{"formula": "WMoO6", "sg": "P4/nmm", "case": "neutral W-on-Mo antisite, 32-atom cell, from the pure elements", "xc": "GGA-PBE", "remark": "doubtful: it includes the strain energy of another functional's geometry", "defect formation energy [eV]": -0.82}